{"compound": "alpha-Al2O3", "space_group": "#167", "system": "molybdenum interstitial, charge +1, spin 1/2, about Ci symmetry, nucleus: Mo with 6 O at 2.12 to 2.14 Å and 2 Al at 2.26 Å, part of the defect and with the most spin", "method": "HSE06", "remark": "not checked against measurements", "quadrupole coupling eQVzz/h of ⁹⁵Mo [MHz]": -6.86, "field-gradient asymmetry η": 0.20}